We ran vdW-DF-cx on γ-MgH2 (Pbcn) (-1.6% uniaxial strain along [010]) and found that its hole conductivity effective mass (directional harmonic mean) is 1.112 m₀.
We ran GGA-PBEsol on B6As (R-3m) (+2.25% shear strain between [0001] and [11-20]) (remark: without LO-TO splitting) and found that its highest-frequency Γ mode without LO–TO splitting is 1036 cm-1.
When GeBi2S2Te2 (Imm2) is calculated with vdW-DF-cx, the E_form is -0.20 eV/atom.
When the calcium silver sulfide CaAg2S2 (P-3m1) is calculated with PET-MAD-S 1.6 (machine-learned potential), the Hill-averaged shear modulus GH is 21.69 GPa, the polycrystalline Young's modulus (Hill) is 58.20 GPa, the elastic stiffness coefficient c11 is 93.55 GPa, the elastic stiffness coefficient c12 is 50.62 GPa, the elastic stiffness coefficient c13 is 45.31 GPa and the elastic stiffness coefficient c33 is 84.33 GPa.